First-principles data

| Compound | Symmetry | Case | Theory | Result |
|---|---|---|---|---|
| Ca3InN3 | P63/m | - | DFT-HSE06 | κph(300 K) along a from HSE06 Boltzmann transport calculations 4.00 W/(m K); κph,b (300 K, HSE06 BTE) 4.00 W/(m K); lattice thermal conductivity along the c axis at 300 K (BTE, HSE06) 5.31 W/(m K); cutoff MFP giving half of the total lattice thermal conductivity at 300 K by the BTE with the HSE06 hybrid functional 42.7 nm; mean phonon thermal conductivity κph at 300 K for isotopically pure material (Boltzmann transport, HSE06) 4.46 W/(m K); fraction of the scattering of heat-carrying phonons arising from four-phonon (4ph) processes in an HSE06 Boltzmann transport calculation at 300 K 7.4 % |
| FeCo4Ga | P3m1, trigonal | - | a learned potential, at 300 K with vibrations, on a structure that the potential relaxed and DFT didn't | finite-temperature volume V at 300 K (MLIP, vibrations included) 11.55 A^3/atom |
| Cu5ZnP | P4/mmm, tetragonal | start: PBEsol | G0W0 from PBEsol | excited-electron lifetime at 2 eV from one-shot GW on top of PBEsol 11.0 fs; electron inelastic mean free path at 2 eV (G0W0 on top of PBEsol) 9.4 nm; hole lifetime at 2 eV (G0W0 on PBEsol) 12.8 fs; hole IMFP at 2 eV from PBEsol-based G0W0 2.3 nm; electron inelastic mean free path at 5 eV (G0W0 on top of PBEsol) 3.0 nm |
| La4GeSbTe2 | P2/m, monoclinic | - | DFT-PBEsol | bulk modulus B 59 GPa |